With r2SCAN meta-GGA, we obtain for hexagonal InPt$_2$Gd [P6$_3$/mmc, #194] a bulk modulus of 132 GPa.